Within rVV10, C5H4P2O3Se2 [P-1, No. 2] (remark: doubtful: the cell isn't fully relaxed; without LO-TO splitting) is found to have a highest-frequency Γ mode without LO–TO splitting of 2342 cm⁻¹.